Computed values

Q: What does r²SCAN molecular dynamics give for one impact of a neutral 50 eV Ar atom on F-Si(100)(2×1) with one Si-F bond on each dimer atom (incident at 75° from the normal, on a line that passes 1.24 Å from F 1.5 Å above the top and 0.74 Å from F 1.5 Å above the top, slab at 0 K, depths below the host's highest atom, negative above it) (remark: one trajectory, not a mean)?
A: The lattice kinetic energy of the slab at time 0.8 fs is 0.00 eV, the lattice kinetic energy of the slab at time 5 fs is 0.00 eV, the lattice kinetic energy of the slab at time 9.2 fs is 0.00 eV, the lattice kinetic energy of the slab at time 13.4 fs is 0.02 eV, the lattice kinetic energy of the slab at time 17.6 fs is 0.05 eV and the lattice kinetic energy of the slab at time 21.8 fs is 0.07 eV.

Q: What does r2SCAN give for a nearest-neighbor La<sub>Hf</sub>–C<sub>O</sub> pair in HfO<sub>2</sub> [Pca2<sub>1</sub>, No. 29] (in its lowest form at each charge) (remark: not checked against measurements)?
A: The V<sub>rel</sub> (q = -1, E<sub>F</sub> = VBM) is 17.1 Å³, the relaxation volume ΔV<sub>rel</sub> of the -1 charge state, Fermi energy at the conduction band edge is 15.3 Å³, the strain derivative of the defect formation energy, dE_f/dε, for biaxial tension in the (001) plane, q = -1, E<sub>F</sub> at the VBM is -221 meV/% and the dE_f/dε (uniaxial stress ∥ [100], tensile ε > 0, q = -1, E<sub>F</sub> = E<sub>VBM</sub>) is -99 meV/%.

Task: estimate the r²SCAN+rVV10 result for a surface Zn atom (bonded to 2 O and 2 F, and to F of the adsorbate; 2.7 Å below the adsorbate-free surface's top heavy atom) beside reacted ClF3 (split into ClF2 (on O and Zn) and F (on Zn)) on fluorinated wurtzite ZnO(10-10), with 11.9 F per nm² (coverage 0.75 per nm²) (remark: the surface is metastable, as it has a lower form; other products may be lower).
Answer: shortest Zn–O bond length 1.94 Å, maximum Zn–O bond length 2.07 Å, r(Zn-F) 1.95 Å and Zn(surface)-F(adsorbate) bond distance 2.11 Å

Q: What does r²SCAN on HSE06 geometries give for a nearest-neighbor Li<sub>i</sub>–C<sub>Si</sub> pair in quartz (SiO<sub>2</sub>) [P3<sub>2</sub>21, No. 154] (charge 0, spin 1/2, about C1 symmetry, nucleus: O with 1 C at 1.40 Å, 1 Si at 1.66 Å and 1 Li at 1.98 Å, 1.4 Å from the atom with the most spin)?
A: The ¹⁷O NQCC is -8.95 MHz and the Voronoi spin population of the atom is 0.068 electrons.

Q: What does LDA on r²SCAN+rVV10 geometries give for a wurtzite-structured AlN(0001) thin film with ruthenium (0001) top and bottom electrodes shorted together (8 cation planes thick, hcp Ru strained to fit the film, abrupt single-domain model, with 1/3 H added for each outermost cation at its top interface, polarized away from the top interface) (remark: not checked against measurements; includes any change in the interface's reconstruction)?
A: The energy change from the stoichiometric interface, relative to H<sub>2</sub> at 0 K, uncorrected is 0.03 eV per H added.

Q: What does r²SCAN with HSE06 band edges give for the Ba<sub>Ga</sub> defect in luzonite-type Ga<sub>0.75</sub>Al<sub>0.25</sub>As (an ordered alloy) (remark: such peaks were too low in GaN; this method missed its lab check on levels)?
A: The emission peak energy for radiative electron capture in charge state 0 is 0.67 eV.

Q: What does r2SCAN give for an O atom (bonded to 1 Ga and 3 Zn; 2.88 Å from the defect) at interstitial H (charge -1; as a hydroxyl; nearest metals Ga at 2.3 Å, Zn at 2.4 Å, Zn at 2.6 Å, Zn at 2.7 Å and Zn at 3.0 Å) in amorphous GaZnO_x (Ga/Zn = 1/2) (remark: not checked against measurements; a learned potential made the glass; metals trap two of the electrons, and in HSE06 such forms are almost never as stable as charge +1; includes a lasting rearrangement of the glass; without the cell's charged background, about 0.2 eV higher per unit of positive charge; with the core hole its sign may differ)?
A: The O 1s binding energy shift in the initial-state approximation, relative to the O mean in the pristine film is -0.30 eV and the initial-state oxygen 1s core-electron binding energy minus that of the same atom without the defect is 0.03 eV.

Task: estimate the r²SCAN on HSE06 geometries result for La on Zr's site next to a vacancy of O in monoclinic ZrO2 [P21/c] (charge -2, spin 1/2, on the O site with 3 Zr at a mean 2.09 Å, about C1 symmetry, nucleus: O with 4 Zr at 2.11 to 2.46 Å, 2.46 Å from the atom with the most spin) (remark: in a test radical the isotropic part was over 25% off the all-electron value).
Answer: ¹⁷O hyperfine coupling (A<sub>xx</sub> + A<sub>yy</sub> + A<sub>zz</sub>)/3 -7.16 MHz and ¹⁷O anisotropic hfi parameter (A∥ − a)/2 -1.08 MHz

Q: What does r²SCAN + defect scattering theory give for a nearest-neighbor V<sub>Zr</sub>–O<sub>i</sub> pair in ZrSi<sub>2</sub> [Cmcm, No. 63] (remark: not checked against measurements; another form has nearly the same energy)?
A: The Tr(Δρ<sub>0</sub>)/(3c) (c → 0) is 76.1 μΩ cm per at.%, the residual resistivity increase per at.% of defects along [100], dilute limit is 61.0 μΩ cm per at.%, the dρ_0,b/dc (c → 0) is 120 μΩ cm per at.% and the c-axis residual resistivity per atomic percent in the dilute limit is 46.8 μΩ cm per at.%.

Task: estimate the r2SCAN result for the Cd<sub>Ti</sub> defect in TiAl<sub>3</sub> [I4/mmm, No. 139] (remark: not checked against measurements).
Answer: defect formation energy of dissolved Cd, chemical potentials fixed by bulk Cd and bulk Ti 2.94 eV

Q: What does optB86b-vdW on r²SCAN geometries give for the Cd<sub>Nb</sub> defect in NbSi<sub>2</sub> [P6<sub>2</sub>22, No. 180] (remark: not checked against measurements)?
A: The defect formation energy of dissolved Cd, chemical potentials fixed by bulk Cd and bulk Nb is 4.22 eV.

Q: What does binary-encounter-Bethe (BEB) theory on Hartree-Fock orbitals with an ωB97M-V threshold give for gaseous ZnEt2(thf) (name: diethyl(tetrahydrofuran)zinc) (remark: this method missed its lab check)?
A: The peak electron-impact TICS is 25.4 Å².

Task: estimate the LAK on r²SCAN geometries result for a Ga atom (bonded to 4 O; 3.41 Å from the defect) at an O vacancy holding two H (charge 0; as two H on metals; the missing O was bonded to 2 In, 1 Ga and 1 Zn; nearest metals Zn at 2.1 Å, In at 2.2 Å, Ga at 2.3 Å, In at 2.4 Å and In at 3.3 Å) in amorphous phase of In-Ga-Zn-O with 1:2:1 cation stoichiometry (remark: such values missed their lab check; a learned potential made the glass).
Answer: ⁷¹Ga NMR quadrupolar coupling parameter C_Q 14.6 MHz

Q: What does HSE06 give for an interstitial O<sub>2</sub> molecule in 3:1:1 amorphous In-Ga-Zn oxide (ratio In:Ga:Zn) (at a site beside a void where it rests at charge 0 as a triplet O2 molecule, with O bonded to no metal, and O bonded to no metal) (remark: a learned potential made the glass; not checked against measurements, and a related check on crystals missed; one site in one model; includes a lasting rearrangement of the glass)?
A: The effective correlation energy U_eff is -0.34 eV.

Task: estimate the scalar-relativistic CCSD(T) result for the Os–Tl pair (neutral atoms, isolated) (lowest electronic state found, head-on collision, by centre-of-mass energy) (remark: not checked against measurements; lacks spin-orbit coupling, which matters here; less sure, as one determinant describes the pair poorly).
Answer: minimum interatomic separation R<sub>min</sub> in a collision at 1 eV 2.116 Å, minimum interatomic separation R<sub>min</sub> in a collision at 3 eV 2.011 Å, minimum interatomic separation R<sub>min</sub> in a collision at 10 eV 1.819 Å and minimum interatomic separation R<sub>min</sub> in a collision at 30 eV 1.579 Å

Q: What does r²SCAN+rVV10//rev-vdW-DF2 give for CH<sub>3</sub>CH<sub>2</sub>I(ads) → CH<sub>2</sub>CH<sub>2</sub>I(ads) + H(ads) on Ir(111) at an I precoverage of 4.8 nm⁻² (1.03 nm² cell) (remark: not checked against measurements)?
A: The ΔE<sub>r</sub> (each adsorbed species calculated separately) is -0.06 eV.